First-principles data

crystal, system, method, remark, result
"fluorinated alpha-Al2O3(0001), 15.3 F/nm²", "reaction Al* + F* + CF3COOH(g) → Al(CF3COO)* + HF(g) at a top Al atom (originally bonded to 3 O and 3 F), 1.37 nm² cell", RPBE//r2SCAN+rVV10, not checked against measurements, energy change on ligand uptake 1.44 eV
a-Si3N4 with 4.3 NH2/nm² and 4.3 NH/nm², "reaction [C6H4N3]* + HfCl4 → Cl* + [C6H4N3]HfCl3 at a full inhibitor layer of benzotriazole (bound by benzotriazole + NH2* → C6H4N3* + NH3; 3.4 per nm²), 1.16 nm² cell", rev-vdW-DF2//r2SCAN+rVV10, not checked against measurements; its edge-sharing tetrahedra may be unusually reactive; one patch of a glass that a learned potential made; the slab has a lower form, ΔE‡ relative to the separated reactants 1.38 eV; energy barrier with respect to the adsorbed state 1.89 eV; E(adsorbed products) − E(separated reactants) -0.02 eV; reaction energy from the separated reactants to the separated products 0.26 eV